compound & space group & theory & remark & conduction-band effective mass [m0] \\
\hline
Be$_2$AuGaSe$_4$ & I$\bar{4}$2m, no. 121 & DFT-LDA & - & 0.11 \\
RbZnScBr$_6$ & P312, no. 149 & DFT (PBEsol) & doubtful & 1.05 \\